Task: estimate the ωB97M-V//ωB97X-D3(BJ) result for the gas-phase dissociative electron attachment e⁻ + Si(CH2SiMe3)F3 → SiF3 + CH2SiMe3⁻ (remark: not checked against measurements).
Answer: thermodynamic threshold (T = 0 K) 3.63 eV

Q: What does r²SCAN+rVV10 give for wurtzite GaN with In on 50% of the cation sites (stress-free, one quasi-random Ga24In24N48 cell)?
A: The average Bader charge of Ga is 1.65 e, the average Bader charge of In is 1.56 e and the average Bader charge of N is -1.61 e.

Task: estimate the DFT-HSE06 result for Ge on Si's site next to interstitial H in 4H-SiC (P63mc) (4H polytype, charge 0, spin 1/2, on the quasi-cubic site of Si, about Cs symmetry, nucleus: Si with 4 C at 1.89 to 1.91 Å and 1 H at 1.93 Å, 1.93 Å from the atom with the most spin) (remark: this charge is never the stable one; the isotropic part lacks core polarization).
Answer: A_iso(²⁹Si) -31.2 MHz and ²⁹Si anisotropic hyperfine parameter b (with A∥ = a + 2b) 0.71 MHz

Q: What does ωB97M(2)//PBE0-D3(BJ) give for the gas-phase reaction CH3NHCH2CH2N(CH3)CH3 → CH3N(CH3)CH2CH2NCH2 + H2 (remark: not checked against measurements)?
A: The molar reaction enthalpy at 298 K is 101.7 kJ/mol.

Q: What does PBE0-D3(BJ)//ωB97X-D3(BJ) give for the gas-phase dissociative ionization e⁻ + GeMe(OMe)2 → GeMe(OMe)⁺ + OCH3 + 2 e⁻ (remark: not checked against measurements)?
A: The thermodynamic threshold (T = 0 K) is 10.20 eV.

Task: estimate the r²SCAN with semicore states result for an O atom (bonded to 3 In and 1 Zn at 2.10 to 2.14 Å) in amorphous phase of In-Ga-Zn-O with 5:1:3 cation stoichiometry (pristine structure from quench run 4) (remark: such values missed their lab check; a learned potential made the glass).
Answer: electric quadrupole coupling constant C_Q of the O-17 nucleus -2.92 MHz

Q: What does PBE0-D3(BJ)//ωB97X-D3(BJ) give for the gas-phase dissociation Ru(C4H6)(CO)2 → Ru(CO)2 + 1,3-C4H6 (ligand: butadiene) (remark: not checked against measurements)?
A: The BDE at 0 K is 2.72 eV.

Task: estimate the r²SCAN ΔSCF result for an O atom (neighbours Ga at 1.85 Å (which has 4 O), Zn at 1.96 Å (4 O), In at 2.18 Å (5 O), Ga at 2.34 Å (4 O); 2.41 Å from the defect) at an O vacancy holding one H (charge +1; as H on metal; the missing O was bonded to 1 In, 1 Ga and 2 Zn; nearest metals Ga at 1.9 Å, Zn at 2.0 Å, In at 2.3 Å, Zn at 2.6 Å and Ga at 3.5 Å) in low-density a-InGaZnO₄ model with ρ = 5.53 g·cm⁻³ (remark: not checked against measurements; a learned potential made the glass; without the cell's charged background, about 0.2 eV higher per unit of positive charge).
Answer: O 1s core-level binding energy shift relative to the O average in the defect-free film 0.08 eV

Q: What does DFT-r2SCAN give for an O atom (bonded to 4 In; 2.72 Å from the defect) at an O vacancy holding one H (charge -1; as H on metal; the missing O was bonded to 3 In and 1 Zn; nearest metals Zn at 1.6 Å, In at 2.1 Å, In at 2.2 Å, In at 3.6 Å and In at 3.7 Å) in amorphous phase of In-Ga-Zn-O with 4:1:1 cation stoichiometry (remark: such values missed their lab check; a learned potential made the glass; it may ionize in a larger cell; metals trap two of the electrons, and in HSE06 such forms are almost never as stable as charge +1; includes a lasting rearrangement of the glass)?
A: The electric quadrupole coupling constant C_Q of the O-17 nucleus is 1.79 MHz and the asymmetry parameter η of the electric field gradient tensor is 0.48.

Q: What does PBEsol (partly with r²SCAN force constants) + T-matrix and Boltzmann transport give for a gold substitutional on aluminum in alpha-alumina (R-3c, rhombohedral) (charge state -2, off-center Au, free-carrier scattering neglected, defect concentration 1×10²⁰ cm⁻³, directionally averaged) (remark: the same calculation in r2SCAN missed its lab check on dopants that give free carriers; the defect's scattering is probably a little low)?
A: The κ_L (300 K, boundary MFP 20 nm) is 9.96 W/(m·K), the κ_L (300 K, boundary MFP 100 nm) is 14.9 W/(m·K) and the κ_L (300 K, boundary MFP 1000 nm) is 19.7 W/(m·K).

Task: estimate the transition-state theory on r²SCAN+rVV10 result for Cu/NiSi(010) (single adatom, clean surface, Pnma setting with b shortest) (remark: this method missed its lab check on barriers; the adatom is metastable, as it's lower once it enters or rearranges the surface; the thin slab distorts; the surface is metastable, as it has a lower form).
Answer: k_hop,2 per path, second-easiest direction (T = 25 °C) 5.8e-11 s⁻¹, k_hop,2 per path, second-easiest direction (T = 100 °C) 2.3e-06 s⁻¹, k_hop,2 per path, second-easiest direction (T = 250 °C) 0.42 s⁻¹ and k_hop,2 per path, second-easiest direction (T = 400 °C) 340 s⁻¹

Task: estimate the DFT-r2SCAN result for the Σ5 (210)[001] symmetric tilt grain boundary in rutile SnO2 (remark: from thin grains and few k-points, so it can be tenths of an eV off; the two grains' band edges are offset, which narrows the gap; may depend on the cell's size).
Answer: highest occupied level vs. bulk VBM -0.02 eV and lowest unoccupied level with respect to the bulk conduction band bottom -0.10 eV

Q: What does RPBE//rev-vdW-DF2 give for the loss of one I atom from adsorbed AlCl₃I to the Al/Sc-terminated Al₃Sc(111) surface, leaving AlCl₃* and I*?
A: The E_TS − E_IS, with the adsorbed reactant as initial state is 0.23 eV.

Q: What does RPBE//rev-vdW-DF2 give for decomposition of adsorbed OCCHCO to adsorbed CHCO and adsorbed CO on the Co(0001) surface?
A: The E_TS − E_IS, with the adsorbed reactant as initial state is 0.27 eV.

Q: What does ωB97M-V//ωB97X-D3(BJ) give for F⁺ fragment ion production via e⁻ + BrF₅ → BrF₄ + F⁺ + 2e⁻ in the gas phase (remark: not checked against measurements)?
A: The thermodynamic threshold (T = 0 K) is 19.83 eV.

Task: estimate the DFT-PBEsol result for antisite disorder in Mo5Si3 (I4/mcm) (long-range order parameter 0.76, where 1 is ordered and 0 random).
Answer: N(E_F) 0.65 states/(eV atom) and excess energy per atom over the defect-free crystal 0.176 eV per atom

Q: What does rev-vdW-DF2//r²SCAN+rVV10 give for HF adsorbed at the bare (110) facet of GaSb (associative (non-dissociative) adsorption at 0.63 nm⁻²) (remark: the same calculation in r2SCAN+rVV10 missed its lab check)?
A: The ΔE_ads (negative means binding) is -0.37 eV.

Task: estimate the DFT-r2SCAN result for an ordered alloy formed by replacing 1 out of every 4 Ga atoms with Al in GaN (gallium nitride) (P6₃mc, hexagonal) (B4 parent lattice, cell formula Ga₃AlN₄, cell symmetry P3m1, total charge 0, complete (0001) planes of Al, [0001] tensile test under uniaxial stress conditions).
Answer: transverse strain ε_⊥ orthogonal to [2-1-10] and the load under an applied tensile strain of 14% -1.3 %, transverse strain ε_⊥ orthogonal to [2-1-10] and the load under an applied tensile strain of 14.5% -1.2 %, transverse strain ε_⊥ orthogonal to [2-1-10] and the load under an applied tensile strain of 15% -1.2 %, transverse strain ε_⊥ orthogonal to [2-1-10] and the load under an applied tensile strain of 15.6% -1.2 %, transverse strain ε_⊥ orthogonal to [2-1-10] and the load under an applied tensile strain of 16.2% -1.1 % and transverse strain ε_⊥ orthogonal to [2-1-10] and the load under an applied tensile strain of 17.5% -0.9 %

Task: estimate the RPBE//rev-vdW-DF2 result for the elementary step TaNI* → TaI* + N* over the nitrogen-terminated (10-11) facet of ε-phase TaN (remark: the saddle has no imaginary mode on a rigid slab).
Answer: E_TS − E_IS, with the adsorbed reactant as initial state 1.53 eV

Q: What does transition-state theory on HSE06-D3(BJ)//r²SCAN+rVV10 give for the reaction O-H* + Si2H6 → O-SiH3* + SiH4 on methylated amorphous SiO₂ with 2.8 × 10¹⁴ Si-CH₃/cm² and 1.4 × 10¹⁴ OH/cm² (SiOCH model) (1.45 nm² periodic slab, gas held at 10 Pa) (remark: r2SCAN+rVV10 missed its lab check on sticking probabilities; one patch of a glass that a learned potential made; the slab may have a lower form; with estimated vibrations)?
A: The log10(r_net / s⁻¹) per site at 150 °C, competing reactions neglected is -15.3, the log10(r_net / s⁻¹) per site at 250 °C, competing reactions neglected is -12.2, the log10(r_net / s⁻¹) per site at 350 °C, competing reactions neglected is -10.2 and the log10(r_net / s⁻¹) per site at 450 °C, competing reactions neglected is -8.6.

Task: estimate the r²SCAN-D4//ωB97X-D3(BJ) result for an intermediate in the gas-phase ligand-exchange reaction HfCl₄ + AlH₃ → HfHCl₃ + AlH₂Cl (on the singlet surface, new bonds made with the old ones still present) (remark: not checked against measurements).
Answer: enthalpy relative to the separated reactants at 298 K -105.0 kJ/mol

Task: estimate the DFT-r2SCAN result for an O atom (bonded to 1 In and 3 Zn; 2.38 Å from the defect) at interstitial H (charge +1; as a hydroxyl; nearest metals Ga at 2.4 Å, Zn at 2.5 Å, Zn at 2.8 Å, Zn at 2.9 Å and Zn at 2.9 Å) in amorphous In-Ga-Zn oxide (In:Ga:Zn = 1:3:2) (remark: such values missed their lab check; a learned potential made the glass; the sign means little, as η is near 1).
Answer: electric quadrupole coupling constant C_Q of the O-17 nucleus 1.82 MHz and asymmetry parameter η of the electric field gradient tensor 0.97

Q: What does HSE06 (relaxed in HSE06) give for (O₂)_i in a-Ga₂O₃ (site next to a void, relaxing at q = 0 to triplet O₂ with no O–metal bonds) (remark: a learned potential made the glass; not checked against measurements, and a related check on crystals missed; one site in one model)?
A: The E_c − ε(-2/0) is 0.50 eV, the E_c − ε(-1/0) is 0.18 eV and the E_c − ε(-2/-1) is 0.83 eV.

Q: What does r²SCAN + SOC + Boltzmann transport with a constant mean free path give for Hf₂Cd (I4/mmm, tetragonal) (geometry optimized at the r²SCAN level) (remark: the same calculation in r2SCAN missed its lab check; a component's sign depends on the scattering that is assumed)?
A: The ordinary low-field Hall coefficient R_H for B ∥ a at 295 K (negative for electrons) is 9.24 ×10⁻¹⁰ m³/C, the low-field ordinary R_H (295 K, H ∥ c) is -3.07 ×10⁻¹⁰ m³/C and the directionally averaged low-field Hall coefficient R_0 at T = 295 K is 5.13 ×10⁻¹⁰ m³/C.